Simulation summary

Calculations on C substituting for P in black P in Cmce (1 in 24) with rev-vdW-DF2 yield a ΔE_sub of 1.81 eV.
Calculations on the Pb_{In} defect in Al2InC in P63/mmc (1/8 substitution) with PET-MAD-S 1.6 (machine-learned potential) yield a ΔE_sub of 0.48 eV.
With MACE-MPA-0 (machine-learned potential), we obtain for the Ni_{Cu} defect (site 1 of 3) in ordered ScCu2Ga1.5Al0.5 in P-4m2 (1/16 substitution) a ΔE_sub of -0.34 eV.
With SevenNet-0 (machine-learned potential), we obtain for the Cl_{O} defect in Al2ScCNO in R-3m (1/8 substitution) a ΔE_sub of 4.14 eV.
With DFT-PBEsol, we obtain for the Ge_{Ta} defect in α-Ta2C (1/18 substitution) a ΔE_sub of 3.21 eV.
Calculations on the As_{N} defect (site 2 of 4) in ordered Ga1.25Al0.75NP in R3m (1/12 substitution) with SCAN+rVV10 (remark: doubtful: it includes the strain energy of another functional's geometry) yield a ΔE_sub of 0.43 eV.
Calculations on the Hf_{Ti} defect in Ni2TiTe3 in P21/m (1/4 substitution) with r2SCAN+rVV10 yield a ΔE_sub of -0.15 eV.
With DFT-PBEsol, we obtain for vanadium replacing Hf in HfBa2Te4 in P21/m (1/4 substitution) a ΔE_sub of 1.70 eV.
With r2SCAN+rVV10, we obtain for the As_{Al} defect in AlCuPt2 in P4/mmm (1/8 substitution) a ΔE_sub of 2.80 eV.
Calculations on P substituting for Te in Zr3Te in P4/mmm (1 in 8) with DFT (r2SCAN) yield a ΔE_sub of -0.37 eV.
Calculations on the Ga_{Cu} defect in PbCuF6 in P-1 (1/4 substitution) with hybrid DFT (HSE06) yield a ΔE_sub of -2.89 eV.
With DFT (LDA), we obtain for the Co_{Cu} defect in Al10Cu2Pt3 in I4/mmm (1/4 substitution) (remark: doubtful: it includes the strain energy of another functional's geometry) a ΔE_sub of -0.46 eV.
With MS-B86bl, we obtain for Bi substituting for Fe (13-fold site) in Fe5Al8 in I-43m (1 in 10) (remark: doubtful: it includes the strain energy of another functional's geometry) a ΔE_sub of 3.13 eV.
With hybrid DFT (HSE06), we obtain for the S_{I} defect (site 1 of 2) in ordered Rb0.5K0.5PbI3 in R3 (1/18 substitution) a ΔE_sub of 2.18 eV.
Calculations on the Zn_{Al} defect (site 2 of 2) in AlGaInSb3 in Pm (1/4 substitution) with DFT (LDA) (remark: doubtful: it includes the strain energy of another functional's geometry) yield a ΔE_sub of 0.50 eV.
Calculations on the Ge_{Bi} defect in BiAgFr2I6 in Fm-3m (1/4 substitution) with r2SCAN+SOC (remark: doubtful: it includes the strain energy of another functional's geometry) yield a ΔE_sub of 0.91 eV.